Simulation summary

| crystal | space group | functional | result |
|---|---|---|---|
| barium nickel scandium oxide (BaNi2Sc8O15) | Cmc21, no. 36 | r2SCAN+U | Sc–O nearest-neighbor distance 2.02 Å; Ni–O nearest-neighbor distance 2.07 Å; Ba–O nearest-neighbor distance 2.78 Å |
| IPoRa | Immm, no. 71 | r2SCAN+rVV10 | shortest Po–Po bond length 2.99 Å; Ra–I nearest-neighbor distance 3.58 Å |
| Mg2MnTaO6 | P21/m | r2SCAN+U | Mn–O nearest-neighbor distance 1.92 Å; Ta–O nearest-neighbor distance 1.94 Å; Mg–O nearest-neighbor distance 2.03 Å |
| lithium iodide | Fm-3m, no. 225 | r2SCAN+rVV10 | Li–I nearest-neighbor distance 2.98 Å |